Computed values

[r2SCAN] In₄GaP₃As₂ (R3m, #160), +3% uniaxial strain along [11-20], other dimensions held: mean distance to the nearest neighbour = 2.545 Å, shortest distance from Ga to its first shell of neighbours = 2.461 Å, longest distance from Ga to its first shell of neighbours = 2.554 Å
[r2SCAN] Ba2TiPdO6 (Fm-3m), on the lattice of Ba2ZrPdO6: mean distance to the nearest neighbour = 2.199 Å, mean distance from the Ti site to its 6 nearest neighbours = 2.017 Å
[r2SCAN] Ir₂ZnGe (Fm-3m, #225), on the lattice of Ni2ZnGe: mean distance to the nearest neighbour = 2.484 Å, mean distance from the Ir site to its 8 nearest neighbours = 2.484 Å
[r2SCAN] CsKBrI (R3m, #160), +2% uniaxial strain along [0001], other dimensions held: mean distance to the nearest neighbour = 3.523 Å, shortest distance from Br to its first shell of neighbours = 3.429 Å, longest distance from Br to its first shell of neighbours = 3.663 Å
[r2SCAN] Pt₃Au₂ (R-3m, #166), +3% shear strain between [11-20] and [0001]: mean distance to the nearest neighbour = 2.797 Å, shortest distance from Pt to its first shell of neighbours = 2.776 Å, longest distance from Pt to its first shell of neighbours = 2.915 Å
[HSE06] Cs₃K₂AgSb₂ (R-3m, #166), -4.5% biaxial strain in the (0001) plane, other dimensions held: mean distance to the nearest neighbour = 3.276 Å, shortest distance from K to its first shell of neighbours = 3.561 Å, longest distance from K to its first shell of neighbours = 3.766 Å
[r2SCAN] chalcopyrite CdSnSb₂, +2.4% biaxial strain in the (100) plane, other dimensions held: mean distance to the nearest neighbour = 2.876 Å, shortest distance from Cd to its first shell of neighbours = 2.876 Å, longest distance from Cd to its first shell of neighbours = 2.877 Å
[r2SCAN] Hg3ZnSTe3 (R3m), +2.4% biaxial strain in the (11-20) plane, other dimensions held: mean distance to the nearest neighbour = 2.627 Å, shortest distance from S to its first shell of neighbours = 2.352 Å, longest distance from S to its first shell of neighbours = 2.750 Å
[PBEsol] ZrV₅C₆ (P4/mmm, #123), on the lattice of ZrTi5C6: mean distance to the nearest neighbour = 2.082 Å, mean distance from the V site to its 6 nearest neighbours = 2.172 Å
[HSE06] LaAgCdAs₂ (P3m1, #156), on the lattice of LaAgCdP2: mean distance to the nearest neighbour = 2.713 Å, mean distance from the As site to its 7 nearest neighbours = 2.812 Å
[r2SCAN] LaGaSi (P-6m2, #187) (remark: doubtful: two programs disagree under PBEsol): mean distance to the nearest neighbour = 2.702 Å, lattice constant a = 4.173 Å, lattice constant c = 4.472 Å, mean distance from the Ga site to its 3 nearest neighbours = 2.409 Å
[HSE06+D3] LaHBrI (R3m, #160), on the lattice of LaFBrI: mean distance to the nearest neighbour = 2.809 Å, mean distance from the H site to its 3 nearest neighbours = 2.453 Å
[r2SCAN] In₂GaAlAs₄ (P-4m2, #115), on the lattice of In2GaAlSb4: mean distance to the nearest neighbour = 2.720 Å, mean distance from the As site to its 4 nearest neighbours = 2.754 Å
[r2SCAN] TaInS₂ (P-6m2, #187), +2.4% uniaxial strain along [0001], other dimensions held: mean distance to the nearest neighbour = 2.588 Å, shortest distance from In to its first shell of neighbours = 2.944 Å, longest distance from In to its first shell of neighbours = 2.944 Å
[HSE06] Ba3Mg2Cu2P4 (P-3m1), on the lattice of Ba3Mg2Cu2As4: mean distance to the nearest neighbour = 2.816 Å, mean distance from the P site to its first shell of neighbours = 2.620 Å
[r2SCAN] V6GaSb (Pm-3), on the lattice of V6SnSb: mean distance to the nearest neighbour = 2.484 Å, mean distance from the Ga site to its 12 nearest neighbours = 2.736 Å